Calculated properties

Crystal	Space group	Functional	Remark	Energy per atom referenced to the Imm2 structure [meV per atom]
SiGe	P63/mmc	MS2	doubtful: it includes the strain energy of another functional's geometry	431.8
NaLaZr2O6	I-42m	LAK	doubtful: it includes the strain energy of another functional's geometry	18.81
hexagonal SiC	P-6m2	PET-MAD-S 1.6 (machine-learned potential)	-	735.6
tetragonal ordered PbHf0.5Ti0.5O3	P4mm	MS2	doubtful: it includes the strain energy of another functional's geometry	-4.66